Computed values

- rock-salt CaO (space group Fm-3m), (100) surface, atoms: relaxed in HSE06, against: Si: band alignment (HSE06, as a correction to r2SCAN+rVV10) ΔEc vs Si (HSE06) 4.61 eV, hole barrier Φh from Si at the HSE06 level -0.43 eV, minimum band offset relative to silicon (HSE06) -0.43 eV